HISS run on Si DB backed by three Si atoms near the Si(001)/Al2O3 interface, 0.5 Å into the Si from interface 2, the lower (001) face of Si against Al2O3, total charge 0, reaction: Si• + NH3 → Si-NH2 + H (remark: one path at one site in one model; the bonds that change differ from those named; not checked against measurements) finished: E_TS − E(DB⁰) − E(NH3, gas) = 0.85 eV
r2SCAN meta-GGA run on Si₂Ge-back-bonded Ge dangling bond near the interface of SiO2 with strain-free Si0.25Ge0.75(001), 1.4 Å into the Si0.25Ge0.75 from interface 1, total charge 0, reaction: Ge• + NH3 → Ge-NH2 + H (remark: one path at one site in one model; the released atom ends up bonded, not free; an end point may not be fully relaxed; not checked against measurements) finished: E_TS − E(DB⁰) − E(NH3, gas) = 1.69 eV